First-principles data

crystal & system & method & remark & number of severed backbonds in the slab cell \\
\hline
initially bare monoclinic ZrO$_{2}$ ($\bar{1}$11) surface after exchanging 1.5 O nm⁻² for 2 Br apiece & periodic surface cell, 1.33 nm² in area & r2SCAN+rVV10 & - & 0.0 \\
initially clean AlN(10$\bar{1}$0) with 3.2 nm⁻² of N replaced, each by 3 Br & periodic surface cell, 0.93 nm² in area & r2SCAN+rVV10 & a rebuilt layer, which a real surface needn't reach & 1 \\
initially clean anatase TiO$_{2}$(101) after adsorption of 5.2 HCl/nm² & periodic surface cell, 1.16 nm² in area & r2SCAN+rVV10 & - & 0.0 \\
rearranged configuration of the OH-covered amorphous InGaZnO$_{4}$ surface after exchange of 5.2 OH groups per nm² for F & periodic surface cell, 1.16 nm² in area & r2SCAN+rVV10 & one patch of a glass that a learned potential made & 0.0 \\
initially unpassivated molybdenum (100) surface with chlorine adsorbed to an areal density of 5.1 atoms/nm² & periodic surface cell, 0.79 nm² in area & r2SCAN+rVV10 & a rebuilt layer, which a real surface needn't reach; r2SCAN+rVV10's magnetism here may be an artefact & 4 \\
Si(100)-(2×1), with one OH and one H on each dimer, and every OH on the same side of the row, after replacing 1.7 OH per nm² by F & 1.18 nm² cell & r2SCAN+rVV10 & - & 0.0 \\
rearranged NH$_{2}$/NH-terminated amorphous Si$_{3}$N$_{4}$ after adsorption of 6.9 HF/nm² & periodic surface cell, 1.16 nm² in area & r2SCAN+rVV10 & a rebuilt layer, which a real surface needn't reach; one patch of a glass that a learned potential made & 7 \\
rearranged F-containing amorphous HfO$_{2}$ after replacement of 0.8 O/nm² with 2 F each & periodic surface cell, 1.20 nm² in area & r2SCAN+rVV10 & one patch of a glass that a learned potential made & 0.0 \\
Si$_{0.5}$Ge$_{0.5}$(100)-(2×1), one H per dimer atom, with 3.3 HCl nm⁻² adsorbed & periodic surface cell, 1.23 nm² in area & r2SCAN+rVV10 & a rebuilt layer, which a real surface needn't reach; one random arrangement of the alloy & 4 \\
initially unpassivated aluminum (111) surface with iodine adsorbed to an areal density of 4.8 atoms/nm² & periodic surface cell, 0.83 nm² in area & r2SCAN+rVV10 & - & 0.0 \\
initially clean GaAs(110) with 6.7 adsorbed HF molecules per nm² & periodic surface cell, 1.35 nm² in area & r2SCAN+rVV10 & - & 0.0 \\
initially unpassivated iridium (111) surface with bromine adsorbed to an areal density of 7.9 atoms/nm² & periodic surface cell, 0.76 nm² in area & r2SCAN+rVV10 & - & 0.0 \\
hydroxylated rutile SnO2(110), with 4.7 terminal OH and 4.7 bridging OH per nm², after replacing 9.3 OH per nm² by F & periodic surface cell, 1.29 nm² in area & r2SCAN+rVV10 & sensitive to the slab's thickness & 0.0 \\
initially bare diamond(100), with symmetric dimers (2×1), after adsorbing 11.9 F per nm² & 1.01 nm² cell & r2SCAN+rVV10 & r2SCAN+rVV10's magnetism here may be an artefact & 0.0 \\
initially bare Ni(100), after adsorbing 12.5 N per nm² & 0.96 nm² cell & r2SCAN+rVV10 & a lower structure may exist; a rebuilt layer, which a real surface needn't reach; its electronic state is in doubt; the slab may be too thin & 8 \\
initially bare Ge(100), with buckled dimers (p(2×2)), after adsorbing 3.1 H per nm² & 1.28 nm² cell & r2SCAN+rVV10 & - & 0.0 \\
initially unpassivated ruthenium (0001) surface with bromine adsorbed to an areal density of 7.9 atoms/nm² & periodic surface cell, 0.76 nm² in area & r2SCAN+rVV10 & - & 0.0 \\
initially bare (10$\bar{1}$0) surface of wurtzite ZnO, with 3.0 nm⁻² O each replaced by 2 Cl & periodic surface cell, 1.34 nm² in area & r2SCAN+rVV10 & a rebuilt layer, which a real surface needn't reach & 2 \\
hydroxylated bixbyite Y$_{2}$O$_{3}$(111) [3.1 bridging OH nm⁻², 0.5 OH nm⁻² → Cl] & periodic surface cell, 1.94 nm² in area & r2SCAN+rVV10 & - & 0.0 \\
monolayer MoS2, after replacing 11.5 S per nm² by 2 O each & 1.40 nm² cell & r2SCAN+rVV10 & a rebuilt layer, which a real surface needn't reach & 24 \\
hydroxylated low-quartz SiO$_{2}$(0001) with 9.7 × 10^14 cm⁻² geminal silanols, after adsorbing 4.2 × 10^14 cm⁻² HCl & periodic surface cell, 1.44 nm² in area & r2SCAN+rVV10 & - & 0.0 \\
slab of GaN(0001) passivated with OH on ¾ of its uppermost Ga atoms and H$_{2}$O on the remaining ¼, at an added HCl coverage of 1.0 per nm² & periodic surface cell, 1.05 nm² in area & r2SCAN+rVV10 & the polar slab has an unscreened field; the starting surface has a lower form & 0.0 \\
hydroxylated bixbyite In$_{2}$O$_{3}$(111) [3.4 bridging OH nm⁻², 2.3 OH nm⁻² → Cl] & periodic surface cell, 1.78 nm² in area & r2SCAN+rVV10 & - & 0.0 \\
initially clean MgO(100) with 5.7 adsorbed HF molecules per nm² & periodic surface cell, 1.41 nm² in area & r2SCAN+rVV10 & a rebuilt layer, which a real surface needn't reach & 22 \\